Calculated properties

Within r²SCAN ΔSCF on r²SCAN+rVV10 geometries, a surface O atom (bonded to 3 Hf, and to Ga of the adsorbate; 1.4 Å below the adsorbate-free surface's top heavy atom) beside the adsorbed product of the step O-H* + Ga(NMe2)3 → O-Ga(NMe2)2* + HNMe2 on hydroxylated (-111) face of monoclinic-phase HfO2 bearing 2.3 terminal and 2.3 bridging OH groups per square nanometer (coverage = 0.76/nm2) (remark: its lab check passed, but had no case like this; the product may have lower forms) is found to have a binding energy Eb of the oxygen 1s level with respect to the vacuum level of the surface without adsorbates (calibrated to one measured line) of 535.23 eV, a ΔBE(O 1s) vs. the substrate peak of 0.03 eV, an initial-state component of the O 1s binding energy shift with respect to the substrate line of -0.12 eV and a ΔBE_final(O 1s) vs. substrate peak of 0.15 eV.